Compound & Symmetry & Case & Theory & Specific surface energy [J m-2] \\
\hline
WMoTc2 & Fm-3m & (210) surface & r²SCAN & 3.1 \\